wurtzite AlN with Zn on 16.7% of the cation sites and Hf on 16.7% of the cation sites, (0001) film at -1% biaxial strain, one quasi-random Al32Zn8Hf8N48 cell | DFT (PBEsol) (remark: the same calculation in r2SCAN+rVV10 missed its lab check) | optical permittivity perpendicular to c: 5.54 | optical permittivity along c: 5.81